Crystal & Space group & Case & Method & Remark & Result \\
\hline
I loss from SiFI$_2$* to give SiFI* and I* on the Si-terminated (210) facet of HfSi (axis convention b < c < a) & - & - & rev-vdW-DF2 & not checked against measurements & surface reaction energy ΔE, each adsorbate in its own cell 0.05 eV \\
alpha-aluminum oxide & #167 & pair made of an interstitial copper atom and a carbon-on-oxygen substitution, charge 0, spin 1/2, about C1 symmetry, nucleus: Al with 5 O at 1.84 to 2.12 Å, 1 C at 1.93 Å and 1 Cu at 2.21 Å, 2.21 Å from the atom with the most spin & HSE06 & the isotropic part lacks core polarization & principal ²⁷Al hyperfine coupling of smallest magnitude 15.6 MHz; principal ²⁷Al hyperfine coupling of second-largest magnitude 16.4 MHz; largest-magnitude principal component of A(²⁷Al) 26.7 MHz \\